First-principles data

* CsFeF$_{6}$ (space group R-3m, rhombohedral): HISS average volume per atom 18.0 A^3/atom
* Nb$_{2}$SiC (space group P6$_{3}$/mmc, hexagonal), using the Nb$_{2}$GaC cell parameters: r2SCAN mean nearest-neighbor separation 2.356 Å, ⟨d⟩ from the Si site to its 12 NNs 2.963 Å
* TaRuBi (space group F-43m, cubic): PBEsol on HSE06 bands with spin–orbit coupling direction-averaged μ$_{e}$ at 300 K 489.1 cm² V⁻¹ s⁻¹, hole mobility μ$_{h}$ at 300 K (averaged over directions) 109.2 cm² V⁻¹ s⁻¹
* Ni$_{2}$SnSb (space group P-6m2, hexagonal), (0001)-plane biaxial strain: -1.2%: r2SCAN unit-cell edge length a 3.891 Å, length of lattice vector c 5.129 Å, volumetric mass density 8.837 g/cm3, mean nearest-neighbor separation 2.559 Å, minimum distance from Sn to its nearest neighbors 2.595 Å, distance from Sn to its farthest first-shell neighbor 2.595 Å